First-principles data

HSE06@PBE run on WMoTe2Se2, sheet finished: VBM depth below vacuum = 5.0 eV
r2SCAN run on PdPtSTe [No. 160], 2D sheet, 2 layers thick (remark: doubtful) finished: work function Φ = 5.7 eV
PET-OMat-S (machine-learned potential) run on (001)-oriented SnGe surface [No. 51], H-terminated 6.2 Å slab finished: surface energy γ relative to the bulk crystal and gas-phase H₂ = 0.676 J/m2
SevenNet-0 (machine-learned potential) run on (112̄0)-oriented Cd₅SeTe₄ surface [No. 160], 6.9-Å-thick slab finished: surface energy γ = 0.2 J/m2